Simulation summary

Crystal  Case  Method  Minimum principal value of the onsite force-constant tensor Φii of the scandium atom [eV/Å²]  Sc self-force constant in the principal direction of intermediate stiffness [eV/Å²]  on-site IFC of Sc (stiffest axis) [eV/Å²]
wurtzite GaN  Sc atom occupying a Ga lattice site (Sc_Ga), zero net charge  r2SCAN  18.1  21.3  21.3